Computed values

Compound  Space group  System  Method  V/N [Å3/atom]
WNb  Pm-3m  at 12 GPa  optB88-vdW  16.2
NbBiBa2O6  P4/mmm  at 4 GPa  DFT (LDA)  15.1
MnCo3Ge2  Pnma  -  DFT-PBE  12.4
Co2VSi6  P-3m1  -  DFT-r2SCAN  13.4